Computed values

tetragonal PtPd<sub>3</sub> (No. 139) | PBEsol | theoretical electronic band gap 0.00 eV
tetragonal AgSO<sub>4</sub> (No. 82), nitrogen dopant on an oxygen site, 1-in-16 replacement | vdW-DF2 | density of states N(E) averaged over approximately E<sub>F</sub> ± 0.4 eV 0.338 states/eV per atom
GeAs2Te4 (R-3m), S substituting for Ge, 1 in 4 | r²SCAN+rVV10 | substitution energy E<sub>sub</sub> 1.04 eV
hexagonal Ca<sub>2</sub>Cu<sub>2</sub>AsSb (No. 187) | HSE06 (remark: doubtful) | theoretical electronic band gap 0.32 eV
tetragonal Pd<sub>3</sub>Al (No. 140) | r2SCAN | a 5.366 Å | c-axis lattice parameter 8.087 Å
triclinic In<sub>4</sub>Ga<sub>3</sub>Te<sub>6</sub>Se (No. 2) | r2SCAN | density of states N(E) averaged over approximately E<sub>F</sub> ± 0.4 eV 0.422 states/eV per atom
Nb2C (P-3m1) | SevenNet-0 (machine-learned potential) | average volume per atom 14.3 Å³/atom
trigonal AgCu<sub>8</sub>In<sub>3</sub> (No. 156), neutral copper vacancy (site 2 of 4), supercell of 36 atoms | PBEsol | density of states N(E) averaged over approximately E<sub>F</sub> ± 0.4 eV 0.319 states/eV per atom
monoclinic Ag<sub>3</sub>Al (No. 15), palladium dopant on a silver site (next to 8 Ag and 4 Al), 1-in-24 replacement | r2SCAN | density of states N(E) averaged over approximately E<sub>F</sub> ± 0.4 eV 0.282 states/eV per atom
cubic Fe<sub>3</sub>NiN (No. 221), cobalt dopant on a nickel site, 1-in-8 replacement | PBEsol+DMFT | largest persistent d-electron local moment in the paramagnet 1.401 μB | largest instantaneous d-electron local moment 2.192 μB
trigonal In<sub>8</sub>P<sub>4</sub>As<sub>3</sub>Sb (No. 156), germanium dopant on an arsenic site (site 3 of 3), 1-in-9 replacement | PBEsol | theoretical energy gap between occupied and unoccupied states 0.000 eV
B8P2As2Bi3Sb (Pm) | HSE06 | heat of formation 0.36 eV per atom
YNi<sub>2</sub>Sb<sub>2</sub>, slab cut parallel to the (100) plane, film thickness ~9 Å, plane indexed on the ordered lattice, Fe replacing the outermost Ni atoms | HSEsol | magnetic moment per atom 0.33 μ_B/atom
trigonal PtAuGa<sub>2</sub> (No. 164), neutral hydrogen in an interstitial position, supercell of 36 atoms | r²SCAN+SOC | density of states N(E) averaged over approximately E<sub>F</sub> ± 0.4 eV 0.330 states/eV per atom
rhombohedral BaPdCuGa (No. 160) | r2SCAN | density of states N(E) averaged over approximately E<sub>F</sub> ± 0.2 eV 0.584 states/eV per atom | average electron speed at the Fermi level 5.277 10⁵ m/s
Sr3ScIn12 (P4/mmm), neutral In-on-Sr antisite (site 1 of 2), 32-atom cell, from the pure elements | r2SCAN (remark: doubtful) | defect formation energy 1.76 eV